[PET-MAD-S 1.6 (machine-learned potential)] Cs2SrPbF6 in Fm-3m: K0 = 43 GPa
[DFT (PBE)] GeSiO4 in P-421m, Sb_Si, 1 in 4: calculated largest gap near EF = 1.279 eV, calculated HOMO-LUMO energy gap ΔEHL = 0.000 eV
[DFT (PBEsol)] LuSc2N3 (10-10) surface in P-3m1, 11.2 Å film: electronic density of states near the Fermi level (within about 0.2 eV) = 0.239 states/eV per atom
[r2SCAN+D3(BJ)] Bi3SbS2Se4 in Cm: average volume per atom = 28 Å³/atom
[DFT (PBEsol)] cubic SrTiO3 in Pm-3m, Nb_Ti, 1 in 8 (remark: doubtful: it includes the strain energy of another functional's geometry): substitution energy E_sub = 1.2 eV
[DFT (PBE)] CaPbF4 in R-3m, under -1% of biaxial strain in the (0001) plane ({111} on the underlying cubic axes): calculated largest gap near EF = 4.579 eV, calculated HOMO-LUMO energy gap ΔEHL = 4.579 eV
[LDA+SOC] Te2Se (100) surface in C2, 18.0 Å film: electron affinity (EA) = 4.5 eV
[DFT (PBE)] NiAl, (110)-oriented film, about 8 Å thick: work function = 4.8 eV